First-principles data

β-Si3N4 (space group P63/m), C on Si's site next to a vacancy of Si / DFT-r2SCAN (remark: the host may rearrange around C_Si–v_Si(-2); C_Si–v_Si can rearrange into a lower defect) / metastable transition level above valence band (-2/-3) 2.66 eV
(131)-oriented Cd5 O6 Zn1 surface (space group #12), Cd5 O6 Zn1-terminated, with Cd5 O6 Zn1 beneath / DFT-r2SCAN / tensile surface stress averaged over directions 2.4 N/m
Ca3SiO (space group Imma), La on Ca's site, site 4e at 0 0.25 0.04, in the growth that favours it most / r2SCAN with HSE06 band edges / formation energy with Fermi level in mid gap 0.44 eV
MgPt5As (space group P4/mmm), (001) surface, ending in half a plane of As over 2 Pt / DFT-r2SCAN / outer atoms move out from slab middle (As) -0.26 Å
(132)-oriented Be2 S3 Zn1 surface (space group #43), Be2 S3 Zn1-terminated, with Be2 S3 Zn1 beneath / DFT-r2SCAN / mean surface energy 0.62 J/m² / empty surface states below conduction bottom 0.24 eV / mean tensile surface stress averaged over directions 0.4 N/m
clinoenstatite (MgSiO3) (space group #14), Al_{Si} center, site 4e at 0.05 0.16 0.82 / DFT-HSE06 / zero phonon line (electron capture at charge 0) 5.39 eV / relaxation energy (electron capture at charge 0) 1.49 eV / mean phonon energy (electron capture at charge 0) 74 meV / lower bound on the Huang Rhys factor (electron capture at charge 0) 20.2 / classical barrier to nonradiative capture (electron capture at charge 0) 2.54 eV / emission peak if radiative (electron capture at charge 0) 3.89 eV
Y4Ga2O9 (space group P21/c), Ga vacancy, site 4e at 0.09 0.67 0.39 / r2SCAN with HSE06 band edges (remark: further charges may be stable) / unpaired electrons (charge -3) 0.00
Ba4TiSb4 (space group P42/nmc), Ti vacancy, in the growth that favours it most / r2SCAN+rVV10 with HSE06 band edges (remark: further charges may be stable) / formation energy with Fermi level in mid gap 1.47 eV